Calculated properties

| Compound | Space group | Case | Theory | Remark | Result |
|---|---|---|---|---|---|
| wurtzite GaN | P63mc | W on Ga's site, charge +1, spin 1, about C3v symmetry | HSE06 hybrid DFT | - | total net spin on gallium atoms 0.18 electrons; total net spin on nitrogen atoms 0.36 electrons; total net spin on tungsten atoms 1.46 electrons |
| amorphous In-Ga-Zn oxide (In:Ga:Zn = 1:2:1) | - | Zn atom (neighbours O at 1.98, 1.98, 2.00 and 2.01 Å; nearest metal Ga at 2.79 Å), defect-free, quenched sample 6 | LAK ΔSCF on r2SCAN geometries | not checked against measurements; a learned potential made the glass | Zn 2p chemical shift in binding energy, referenced to the average of all Zn sites in the defect-free film 0.05 eV |
| Si vacancy with 2 N in place of 2 C beside it near the interface of SiO2 on the polar faces of 4H-SiC | - | 3.2 Å inside 4H-SiC from interface 1, SiO2/4H-SiC on the (0001) Si face | HISS | one site in one model; shallow levels aren't counted; a broken-symmetry spin state | equilibrium defect charge at EF − EV = 0, referenced to the 4H-SiC valence band 0.00 e; q(EF = EC), 4H-SiC -2 e |
| reaction Sc(N(CH3)2)3* → Sc(N(CH3)2)2* + N(CH3)2* on Al/Sc-terminated Al3Sc(111) precovered with 10.3 H per nm² | - | slab cell with a surface area of 2.03 nm² | rev-vdW-DF2 | - | dTS(Sc-N), breaking bond 3.26 angstrom; magnitude of the TS imaginary frequency with the slab atoms held fixed 40 cm-1; net QTAIM charge on the adsorbate in the transition state -0.33 e; ZPE correction to Ea,fwd 0.00 eV |
| Si3H8* → SiH3SiHSiH3* + H* step on CsCl-type RuSi(110) with Ru/Si termination and a PF3 precoverage of 3.1 nm⁻² | - | slab cell with a surface area of 0.97 nm² | harmonic transition-state theory on r2SCAN+rVV10//rev-vdW-DF2 | the same calculation in rev-vdW-DF2 missed its lab check on clean surfaces' barriers; an adsorbate has partly split; an adsorbed state may be short-lived | common logarithm of the rate constant of the back reaction in s⁻¹ per site, at 300 °C and unit coverages 5.7 |
| wurtzite AlN | P6_3mc, hexagonal | substitutional Mo on the Al site, total magnetization (μB): 1 for q = +2, 2 for q = +1 | DD-r2SCAN | such values missed their lab check | vertical PL energy, conduction band electron captured by the defect at q = +2 3.89 eV; vertical absorption energy for exciting an electron from the defect at charge +1 to the conduction band 5.50 eV; vertical emission energy for recombination of a valence band hole with the defect in charge state +1 1.15 eV; vertical photoionization energy for hole emission from charge state +2 2.76 eV |
| a-In-Al-Zn-O (In:Al:Zn = 3:1:2) containing an H_i defect | - | 154-atom model no. 5 | r2SCAN meta-GGA | a learned potential made the glass; not checked against measurements; the RPA puts such levels lower in energy; the trap may ionise in a larger cell | (+1/-1) charge transition level below the conduction band minimum, between the most stable site of each charge state -0.83 eV |
| S substituting for Al at the Σ5 (310)[001] symmetric tilt grain boundary in θ-CuAl2 | - | 2.2 at/nm² of solute | r2SCAN + Landauer transport | this method missed its lab check on pure metals' clean boundaries; may include another fault beside the boundary; may not be converged | solute contribution to the specific grain boundary resistance 0.337 fΩ m²; RA product 0.839 fΩ m²; 1 − T̄ (T̄ = mean electron transmission probability) 43.7 %; specific Landauer conductance (per unit area) 0.5205 ×10¹⁵ S/m² |
| the reaction Si3H8* → SiH3SiH2SiH2* + H* on Si-terminated Mo3Si(110) precovered with 3.7 N(CH3)2 per nm² | - | 1.35 nm² cell | RPBE//rev-vdW-DF2 | the layer rearranges into a higher form than its reference, and a lower one may exist; an adsorbate has partly split; the search may have missed a lower arrangement of the layer | reaction barrier measured from the adsorbed reactant 0.32 eV |
| a-InGaZnO (In:Ga:Zn = 1:1:2) | - | In atom (with a share of the trapped electrons; neighbours O at 2.23, 2.23 and 2.33 Å; nearest metal Zn at 2.84 Å; 2.91 Å from the defect) at interstitial H (charge -1; as a hydroxyl; nearest metals Ga at 2.3 Å, Ga at 2.4 Å, In at 2.8 Å, In at 2.8 Å and Zn at 2.9 Å) | r2SCAN meta-GGA | such values missed their lab check, which had only other elements; a learned potential made the glass; it may ionize in a larger cell; metals trap two of the electrons, and in HSE06 such forms are almost never as stable as charge +1; includes a lasting rearrangement of the glass; the sign means little, as η is near 1 | nuclear quadrupole interaction constant C_Q(¹¹⁵In) 194 MHz; ηQ 0.93 |
| clean Rh(111) surface after uptake of 4.0 Cl atoms/nm² | - | removal of one surface atom as Rh(g), 0.75 nm² slab cell | rev-vdW-DF2//r2SCAN+rVV10 | not checked against measurements; an upper bound; r2SCAN+rVV10's magnetism here may be an artefact | energy required for removal at the least strongly held site found, any ligands being taken from the surface 7.15 eV |
| amorphous In-Ga oxide (In:Ga = 3:1) | - | O atom (of a hydroxyl; neighbours In at 2.24 Å (which has 6 O), In at 2.28 Å (5 O), In at 2.33 Å (6 O); H at 1.004 Å; 1.0 Å from the defect) at interstitial H (charge +1; as a hydroxyl; nearest metals In at 2.6 Å, In at 2.6 Å, In at 2.6 Å, In at 2.8 Å and In at 3.2 Å) | HSE06 on r2SCAN geometries | such values missed their lab check; a learned potential made the glass; includes a lasting rearrangement of the glass | ¹⁷O quadrupole coupling constant (C_Q) -3.70 MHz; ηQ 0.56 |
| adsorbate-free hexagonal-phase La2O3(0001) | - | ordered monolayer of the alcohol C8H18O (R-OH → RO* + H*, R = octyl, H* on a surface anion), molecules packed at 2.99 per nm², 2 to a cell | r2SCAN+rVV10 on rev-vdW-DF2 geometries | this kind of calculation missed its lab check; such changes were mostly too negative; includes a rearrangement of the surface | ΔWF upon coating (vacuum-level offset, band bending not included) -1.06 eV |
| unpassivated (10-10) face of wurtzite ZnO | - | ordered monolayer of the sulfonic acid C10H5F17O3S (R-SO3H → RSO3* + H*, R = 1H,1H,2H,2H-perfluorodecyl, H* on a surface anion), molecules packed at 2.39 per nm², 2 to a cell | BEEF-vdW on rev-vdW-DF2 geometries | this kind of calculation missed its lab check; such changes were mostly too negative | ΔWF upon coating (vacuum-level offset, band bending not included) 0.69 eV |
| zinc blende Zn0.67Mg0.33O doped with Al on 8.33% of cation sites, charge-compensated by cation vacancies on 4.17% of cation sites | - | zero pressure, one Zn26Mg16Al4O48 SQS | DFT-LDA | not checked against measurements | a 4.480 angstrom |
| Ga-Zn-O in the amorphous phase (Ga:Zn at. ratio 1:1) | - | O atom (bonded to 2 Ga and 1 Zn; 2.91 Å from the defect) at an O vacancy (charge +2; the missing O was bonded to 3 Ga; nearest metals Ga at 1.8 Å, Ga at 2.2 Å, Ga at 2.5 Å, Zn at 2.9 Å and Zn at 3.8 Å) | r2SCAN meta-GGA | such values missed their lab check; a learned potential made the glass; includes a lasting rearrangement of the glass | ¹⁷O quadrupole coupling constant (C_Q) 3.60 MHz; ηQ 0.44 |